At the r²SCAN level, Na2MgGeO4 (Pc, no. 7) shows a cell volume per atom of 13.3 Å³/atom.
According to r²SCAN+rVV10, AgIn3P2Te2 (P-4m2) has a formation energy per atom of -0.31 eV/atom.
According to r²SCAN+U+rVV10, Cu3(SeO3)2F2 (C2/m, no. 12) has a magnetization M of 0.00 μB/atom.
According to r²SCAN, the (310) surface of La5Sb4S (I4/m) has an electron work function of 3.32 eV.
According to r²SCAN, a (013) slab of TaFeGe (Pnma, no. 62) has a surface formation energy of 2.06 J/m^2.
At the the RPA on formation and cohesion (on r²SCAN's orbitals) level, CsNa2Sb (Pmmn, no. 59) shows an energy of formation from the elements within the RPA of -0.558 eV/atom.
According to r²SCAN, a (110) slab of L12 ZrIr3 (Pm-3m, no. 221) has an electron work function of 4.39 eV.
According to r²SCAN, PdCr2O6 (Pnnm, no. 58) has a crystal density of 5.52 g/cm^3, a formation energy with respect to competing phases of 65 meV atom⁻¹ and a cohesive energy of 4.66 eV/atom.
At the r²SCAN level, Sr2EuBiO6 (P21/c) shows an incompressibility of 124 GPa.
At the r²SCAN level, a (11-20) slab of ordered Hg0.5Cd0.5Se0.5S0.5 (R3m, no. 160) shows a VBM depth below vacuum of 5.75 eV.
According to r²SCAN, Sr4Ni3C5 (C2/m, no. 12) has a formation energy per atom of -0.19 eV/atom.
According to r²SCAN, Ca2NbO4 (Pbam, no. 55) has a crystal density of 4.38 g/cm^3 and a formation energy with respect to competing phases of 75 meV atom⁻¹.
At the HSE06 level, LiYRuH6 (F-43m, no. 216) shows a theoretical band-gap energy of 4.05 eV.
According to r²SCAN+rVV10, La8GeAs5 (I-4, no. 82) has a cell volume per atom of 27.8 Å³/atom.
According to HSE06, GaTeCl (Pnnm) has a theoretical band-gap energy of 2.93 eV.
According to r²SCAN+rVV10, antifluorite Na2Te has an incompressibility of 22 GPa.
At the r²SCAN level, Y5ZrN6 (C2/m, no. 12) shows a crystal density of 6.09 g/cm^3, a formation energy with respect to competing phases of -10 meV atom⁻¹, a cohesive energy of 6.56 eV/atom and a total density of states (TDOS) at E_F of 0.13 per eV per atom.
According to r²SCAN, NbNi (R-3m) has an incompressibility of 208 GPa.
At the r²SCAN level, Ru4Ir5 (R-3m, no. 166) shows a formation energy per atom of -0.01 eV/atom.
According to r²SCAN, a (10-1) slab of ordered Ge0.125Si0.875 (P1, no. 1) (remark: may be polar) has a surface formation energy of 1.58 J/m^2.
At the r²SCAN level, a (101) slab of Y2Si3O3N4 (P-421m, no. 113) shows a VBM depth below vacuum of 4.74 eV.
At the HSE06 level, Sr4GeBr4 (C2/m) shows a theoretical lowest direct bandgap of 0.92 eV.
According to r²SCAN+rVV10, ordered In0.2Al0.8Sb (I-4, no. 82) has a crystal density of 4.58 g/cm^3, a formation energy with respect to competing phases of 0 meV atom⁻¹ and a cohesive energy of 3.39 eV/atom.
At the r²SCAN level, SiC4H8Br4 (P21/m) shows a crystal density of 1.94 g/cm^3, a formation energy with respect to competing phases of 75 meV atom⁻¹ and a cohesive energy of 3.83 eV/atom.